First-principles data

Compound	Symmetry	experimental value	Functional	Remark	E_form [eV per atom]
wurtsalt ZnZrN2	P3m1	-	PET-MAD-S 1.6 (machine-learned potential)	-	-1.2
TaAu5	P4/mmm	-	LDA	-	-0.1
NbW3S3Se5	P3m1	-	HSE06+D3(BJ)	doubtful: it includes the strain energy of another functional's geometry	-0.8
PbZnSTe	I-4m2	-	GGA-PBEsol	-	-0.2
PbMo6C3Ge4	R3m	-	r²SCAN	-	0.6
LaRhPtSi2	P4/nmm	-	r²SCAN	-	-1.2
MgYAu2	P63/mmc	-	GGA-PBEsol	-	-0.8
Ta4W	I4/m	-	HSE06	-	-0.1
Mg2BiI	P4/mmm	-	PET-OMat-S (machine-learned potential)	-	-0.4
TaNb4VC3	Cm	-	SevenNet-0 (machine-learned potential)	-	-0.5
Sr3Mg2Ag2Bi4	P-3m1	-	r²SCAN	-	-0.7
Pd3Sb	Pm-3m	-	r²SCAN	-	-0.4
NiSiP2	P-4m2	-	HSE06	doubtful: it includes the strain energy of another functional's geometry	-0.3
KVS2O8	C2/m	-	GGA-PBEsol	-	-1.8
C16H14IN3O2	P1	-	r2SCAN+rVV10	-	-0.1
Ca4NiO6	R-3c	-	LDA	doubtful: it includes the strain energy of another functional's geometry	-2.7
SnSe2	P21/c	SnSe2 (P-3m1): formation enthalpy -124.7 kJ/mol (298 K)	LDA	doubtful: it includes the strain energy of another functional's geometry	-0.2
HfNbAg	I4mm	-	MS-PBEl	-	0.0
Sn4S5Te3	P3m1	-	r2SCAN+D3(BJ)	-	-0.3
InAl3AsSb3	P3m1	-	SCAN+rVV10	-	-0.2
Ta5Co4Mo	P4/mmm	-	HSE06	-	0.2
Pt6FeIr	P-3m1	-	MACE-MPA-0 (machine-learned potential)	-	0.0
Mg2Mn2S3Se	R3m	-	GGA-PBEsol	not the ground state	-0.9
Fe3CoPtNi7	Pmmm	-	MACE-MPA-0 (machine-learned potential)	-	-0.1